MnCoPdCu (Pmm2) by DFT-PBE => volumetric mass density 8.958 g/cm3, mean nearest-neighbour distance 2.538 Å, a-axis lattice constant 2.691 Å, b-axis lattice constant 3.731 Å, lattice parameter c 5.241 Å, mean distance d_avg of the 12 nearest atoms from the Cu site 2.633 Å
GaC6 (P6/mmm) by DFT-PBE => volumetric mass density 2.322 g/cm3, mean nearest-neighbour distance 1.722 Å, a-axis lattice constant 4.270 Å, lattice parameter c 6.421 Å, mean distance d_avg of the 30 nearest atoms from the Ga site 3.975 Å
IrCo2Al (P4/mmm) by SCAN (remark: doubtful) => magnetic moment per atom 0.74 Bohr magnetons per atom
Cs2KCo3F9 (P63/mmc) by PBE+U => magnetic moment per atom 0.60 Bohr magnetons per atom